Calculations on La on Si's site in 4H-SiC in P63mc (4H polytype, quasi-cubic (k) Si site, charge -1) with HSE06 (partly with r2SCAN force constants) + T-matrix (remark: not checked against measurements; the defect's scattering is probably a little low; a charged defect's resonance can depend on the cell's size; from a small supercell, whose images affect the defect strongly) yield a f_res,min from the phonon scattering phase shifts, sharp or broad resonance of 2.8 THz.